Calculated properties

compound; system; functional; remark; C_Q (e²qQ/h) of ¹⁷O [MHz]
low-density a-InGaZnO4 model with ρ = 4.75 g·cm⁻³; "O atom (bonded to 1 In and 2 Ga; 3.52 Å from the defect) at an O vacancy holding one H (charge +1; as H on metal; the missing O was bonded to 2 In and 1 Ga; nearest metals Ga at 1.9 Å, In at 2.4 Å, In at 2.9 Å, Zn at 3.3 Å and Zn at 4.0 Å)"; LAK on r²SCAN geometries; "such values missed their lab check; a learned potential made the glass"; 4.74